DFT results

According to LDA on r2SCAN+rVV10 geometries, a Pca2_1 HfO₂ (111) slab in vacuum (5 cation layers) (polar axis c, with 2 × (O replaced by 2 F) on each face per 45 Å² cell) (remark: not checked against measurements) has an E(parent bulk) − E(monoclinic P21/c bulk) of 48.6 meV per cation.